r2SCAN on HSE06 geometries predicts that the C–vacancy pair (C_Si–V_Si) in diamond cubic Si (#227) (charge -1, spin 1/2, about Cs symmetry, nucleus: C with 3 Si at 1.86 Å, part of the defect, 4.35 Å from the atom with the most spin) has a Voronoi spin population of the atom of 0.026 electrons.

PBEsol on HSE06 geometries predicts that a defect pair of antisite Si on the N sublattice and interstitial H (Si_N–H_i) in β-Si3N4 (charge +1, spin 1/2, on the N site with 3 Si at a mean 1.74 Å, about Cs symmetry, nucleus: Si with 4 N at 1.68 to 1.97 Å and 1 Si at 2.36 Å, 2.36 Å from the atom with the most spin) (remark: this charge is never the stable one) has a Voronoi spin population of the atom of 0.118 electrons.